Simulation summary

Compound, Space group, Case, Method, Remark, Result
m-HfO2, -, "oxygen-site phosphorus (PO), charge +2, spin 1/2, on the O site with 3 Hf at a mean 2.08 Å, about C1 symmetry, nucleus: O with 1 P at 1.69 Å and 3 Hf at 2.20 to 2.26 Å, 1.69 Å from the atom with the most spin", hybrid DFT (HSE06), this charge is never the stable one, isotropic ¹⁷O hyperfine coupling a -15.6 MHz; axial ¹⁷O hyperfine coupling b (A∥ = a + 2b) -11.2 MHz; quadrupole coupling eQVzz/h of ¹⁷O -4.79 MHz; field-gradient asymmetry η 0.09; net spin on the atom (in its Voronoi cell) 0.065 electrons; net s spin on the atom (in its PAW sphere) 0.002 electrons
α-quartz O2Si, #154, "vacancy-tin pair (VO–SnSi), charge -1, spin 1/2, about C1 symmetry, nucleus: O with 2 Si at 1.61 to 1.64 Å, 3.66 Å from the atom with the most spin", PBEsol on HSE06 geometries, -, isotropic ¹⁷O hyperfine coupling a -27.9 MHz; axial ¹⁷O hyperfine coupling b (A∥ = a + 2b) -3.33 MHz; quadrupole coupling eQVzz/h of ¹⁷O -4.89 MHz; net spin on the atom (in its Voronoi cell) 0.021 electrons
alpha-Al2O3, #167, "iron at an interstitial site (Fe(i)), charge +3, spin 1/2, about Ci symmetry, nucleus: O with 1 Fe at 1.88 Å and 4 Al at 1.91 to 2.16 Å, 1.88 Å from the atom with the most spin, mean of 2 alike", hybrid DFT (HSE06), -, isotropic ¹⁷O hyperfine coupling a 0.25 MHz; axial ¹⁷O hyperfine coupling b (A∥ = a + 2b) -5.08 MHz; quadrupole coupling eQVzz/h of ¹⁷O -2.92 MHz; field-gradient asymmetry η 0.63; net spin on the atom (in its Voronoi cell) 0.010 electrons; net p spin on the atom (in its PAW sphere) 0.005 electrons
wurtzite OZn, -, "zinc-site vanadium, charge +2, spin 1/2, about Cs symmetry, nucleus: O with 1 V at 1.82 Å and 3 Zn at 2.10 Å, 1.82 Å from the atom with the most spin", r2SCAN on HSE06 geometries, in a test radical the isotropic part was over 25% off the all-electron value, isotropic ¹⁷O hyperfine coupling a -0.16 MHz; axial ¹⁷O hyperfine coupling b (A∥ = a + 2b) -6.52 MHz
monoclinic ZrO2, P21/c, "Mg on Zr's site, charge -1, spin 1/2, about C1 symmetry, nucleus: O with 2 Zr at 1.97 to 2.09 Å and 1 Mg at 2.02 Å, 2.81 Å from the atom with the most spin", PBEsol on HSE06 geometries, this charge is never the stable one, isotropic ¹⁷O hyperfine coupling a -3.64 MHz; axial ¹⁷O hyperfine coupling b (A∥ = a + 2b) -6.78 MHz; quadrupole coupling eQVzz/h of ¹⁷O 1.06 MHz; net spin on the atom (in its Voronoi cell) 0.043 electrons